Calculated properties

HISS gives O interstitial near the amorphous HfO<sub>2</sub>/amorphous InGaZnO<sub>4</sub> interface (0.7 Å into the amorphous InGaZnO4 from interface 2, bonded to 1 Hf + 1 In + 1 O at charge +1, bonded to 2 Hf + 1 In at charge -2) (remark: one site in one model; the glass itself may hold the carrier; the defect moves or rebonds away from this site; the same calculation in HSE06 missed its lab check) a transition level above valence band of amorphous InGaZnO4 (0/-2) of 3.10 eV.